Crystal & Symmetry & Theory & Remark & Average DOS within approximately ±0.4 eV of the Fermi level [states/eV per atom] \\
\hline
Au$_{4}$Cd$_{2}$Sn$_{3}$BiSb$_{2}$ & I$\bar{4}$2m & r2SCAN & doubtful & 0.351 \\